Calculated properties

When the (Cl<sub>O</sub> + Y<sub>Zr</sub>) complex in monoclinic O<sub>2</sub>Zr in P2<sub>1</sub>/c (charge -1, spin 1/2, on the O site with 3 Zr at a mean 2.09 Å, about C1 symmetry, nucleus: Zr with 6 O at 2.09 to 2.29 Å and 1 Cl at 2.46 Å, with the most spin) is calculated with r2SCAN on HSE06 geometries (remark: hardly checked against measurements for such a metal; much of the isotropic part may be the PAW potential's error; the isotropic part is numerically unsure by about 3 MHz; the orbital term is left out, and may be large; the isotropic part lacks core polarization; in a test radical the isotropic part was over 25% off the all-electron value), the isotropic ⁹¹Zr HFCC is 48.1 MHz.